r²SCAN+rVV10 predicts that (Sc, W)-codoped t-Hf0.5Zr0.5O2 (P42/nmc) with dopants on 6.25% and 3.12% of cation sites, respectively (0 GPa, Zr15Hf14Sc2WO64 quasirandom supercell, single configuration) has a mean Bader net atomic charge on scandium of 2.14 e, a mean Bader net atomic charge on hafnium of 2.74 e, a mean Bader net atomic charge on zirconium of 2.70 e, a mean Bader net atomic charge on tungsten of 3.09 e and a mean Bader net atomic charge on oxygen of -1.35 e.

r²SCAN+rVV10 gives O-deficient, Sc-doped monoclinic Hf0.5Zr0.5O2 (P21/c), 6.25% of cation sites holding Sc and 1.56% of O sites empty for charge neutrality (εxx = εyy = -1% referred to the polar phase's (001) plane, this phase's own lowest-energy orientation, one SQS realization, Hf15Zr15Sc2O63) a mean Bader net atomic charge on scandium of 2.11 e, a mean Bader net atomic charge on hafnium of 2.71 e, a mean Bader net atomic charge on zirconium of 2.68 e and a mean Bader net atomic charge on oxygen of -1.35 e.